Simulation summary

GGA-PBEsol gives Bi-site As (AsBi) in NaMnBi [No. 129] (1 of 8 replaced) a net spin moment of the cell of 0.000 μB and a largest spin moment on one atom of 3.820 μB.
GGA-PBEsol gives Ag2Nb3Se6Te (010) [No. 38] (t_film = 10.2 Å) (remark: doubtful) a work function of 4.21 eV.
vdW-DF2 predicts that Re3S3Se2Te [No. 8] has a density of states within about 0.4 eV of the Fermi level of 0.400 states/eV per atom.
LDA predicts that a neutral vacancy on the Ir sublattice (VIr) (4-fold site) in SrIr2GaSn [No. 129] (30-atom supercell, referenced to the pure elements) (remark: doubtful: it includes the strain energy of another functional's geometry) has a formation energy of 0.75 eV.
BEEF-vdW predicts that Ga2InB3AsSb5 [No. 25] (remark: doubtful: it includes the strain energy of another functional's geometry) has a formation energy of 0.31 eV/atom.
r²SCAN predicts that CoPdAu2Sn4 (010) [No. 12] (t_film = 6.2 Å) has a density of states within about 0.2 eV of the Fermi level of 0.500 states/eV per atom.
HISS predicts that Al-site Hg (HgAl) in Zn7Al [No. 225] (1 of 4 replaced) has a density of states within about 0.4 eV of the Fermi level of 0.269 states/eV per atom.
GGA-PBEsol gives PdAu12In6 [R-3] a density of states within about 0.4 eV of the Fermi level of 0.287 states/eV per atom.